Computed values

* HfFeIrGa intermetallic (space group No. 216), (110) surface, 4.3 Å thick film: r²SCAN+SOC surface energy σ 1.81 J/m^2
* magnesium cadmium zinc telluride MgCdZn3Te5 (space group No. 8), (010) surface, 8.8 Å thick film: r²SCAN+rVV10+SOC (remark: doubtful: it includes the strain energy of another functional's geometry) surface energy σ 0.40 J/m^2
* BaPtZn3 intermetallic (space group No. 36), (110) surface, 8.1 Å thick film: DFT-PBEsol surface energy σ 0.78 J/m^2
* Ni3CuAl3 intermetallic (space group No. 160), (11-20) surface, 5.3 Å thick film: DFT-PBEsol surface energy σ 1.61 J/m^2
* CaCuIn intermetallic (space group No. 189), (10-10) surface, 6.4 Å thick film: r²SCAN+SOC (remark: doubtful: it includes the strain energy of another functional's geometry) surface energy σ 0.93 J/m^2
* NbW3Mo2 intermetallic (space group No. 123), (101) surface, 12.0 Å thick film: rev-vdW-DF2 (remark: doubtful: it includes the strain energy of another functional's geometry) surface energy σ 3.70 J/m^2
* Ti4SiBi2(101) surface (space group No. 140), 11.1 Å thick film: MACE-MPA-0 (machine-learned potential) surface energy σ 1.34 J/m^2
* Ni3Sn intermetallic (space group No. 59), (001) surface, 13.5 Å thick film: DFT-PBEsol surface energy σ 1.55 J/m^2
* Ti2NbRh3 intermetallic (space group No. 123), (110) surface, 6.2 Å thick film: rMS-RPBEl (remark: doubtful: it includes the strain energy of another functional's geometry) surface energy σ 2.06 J/m^2
* LaYZn2In2 intermetallic (space group No. 164), (11-20) surface, 7.0 Å thick film: r²SCAN+rVV10+SOC (remark: doubtful: it includes the strain energy of another functional's geometry) surface energy σ 1.35 J/m^2
* Sr2ZnNAs (space group P21/m), (010) surface, 6.0 Å film: DFT-HSE06 surface energy σ 0.96 J/m^2
* Sc3PtZn3Si2 (space group P-62m), (10-10) surface, 11.3 Å film: MACE-MPA-0 (machine-learned potential) surface energy σ 1.50 J/m^2